First-principles data

monoclinic Cd$_{2}$HgSeTe$_{2}$ [C2] was studied in r2SCAN, where its lattice parameter a equals 7.681 Å, its b equals 4.499 Å and its lattice parameter c equals 10.34 Å.

Within r2SCAN, P at the S position in monoclinic ordered GeS$_{0.25}$Se$_{0.75}$ [P2$_{1}$] (on 1 of 4 sublattice sites) (remark: doubtful: it includes the strain energy of another functional's geometry) is found to have a substitutional energy of 1.53 eV.